With PET-MAD-S 1.6 (machine-learned potential), we obtain for the (10-10) surface of MgLaIr2Ge2 (P-3m1) (11.2 Å film) a surface energy of 1.83 J/m². With HSEsol, we obtain for a (100)-oriented surface of TiTa$_2$Ge$_2$ (titanium tantalum germanide) (No. 127) (6.7 Å film) (remark: doubtful: it includes the strain energy of another functional's geometry) a surface energy of 2.90 J/m². Calculations on an intermetallic MgTiIrPt(100) slab (No. 119) (8.3 Å film) with SevenNet-l3i5 (machine-learned potential) yield a surface energy of 1.33 J/m². Calculations on a (10$\bar{1}$0)-oriented surface of YNb$_2$B$_6$ (yttrium niobium boride) (No. 191) (9.4 Å film) with r²SCAN+SOC (remark: doubtful: it includes the strain energy of another functional's geometry) yield a surface energy of 3.72 J/m². Calculations on a WTiSiGe$_3$(100) slab (No. 5) (4.2 Å film) with r²SCAN+SOC (remark: doubtful: it includes the strain energy of another functional's geometry) yield a surface energy of 1.10 J/m². With PET-OMat-S (machine-learned potential), we obtain for the (110) surface of MgScCu2 (Fm-3m) (6.7 Å film) a surface energy of 1.17 J/m². Calculations on the (110) surface of MgPdAuZn (F-43m) (13.3 Å film) with HSE06 (remark: doubtful: it includes the strain energy of another functional's geometry) yield a surface energy of 1.02 J/m². With mBEEF, we obtain for an intermetallic Mg$_2$Pd(100) slab (No. 140) (9.5 Å film) (remark: doubtful: it includes the strain energy of another functional's geometry) a surface energy of 1.31 J/m². With WC, we obtain for an intermetallic Sr$_5$Ca$_2$(001) slab (No. 15) (10.6 Å film) (remark: doubtful: it includes the strain energy of another functional's geometry) a surface energy of 0.69 J/m². With HISS, we obtain for an intermetallic Nb$_8$Ni(100) slab (No. 139) (9.6 Å film) (remark: doubtful: it includes the strain energy of another functional's geometry) a surface energy of 2.75 J/m². Calculations on an Al$_3$P$_2$Sb(100) slab (No. 44) (12.1 Å film) with optB86b-vdW (remark: doubtful: it includes the strain energy of another functional's geometry) yield a surface energy of 0.88 J/m². Calculations on the (001) surface of CaNi2In2 (C2/m) (9.7 Å film) with r²SCAN yield a surface energy of 1.13 J/m². With PBEsol, we obtain for a (100)-oriented surface of CaRuRhAs$_2$ (calcium ruthenium rhodium arsenide) (No. 119) (4.1 Å film) a surface energy of 1.39 J/m². With r²SCAN, we obtain for a (100)-oriented surface of Ta$_2$NiSi$_2$ (tantalum nickel silicide) (No. 12) (8.3 Å film) a surface energy of 2.98 J/m². With PET-OMAD-S (machine-learned potential), we obtain for a rock salt yttrium monoselenide(001) slab (11.4 Å film) a surface energy of 0.49 J/m². With SOGGA, we obtain for the (110) surface of Hf4C3N (P4/mmm) (9.2 Å film) (remark: doubtful: it includes the strain energy of another functional's geometry) a surface energy of 1.98 J/m².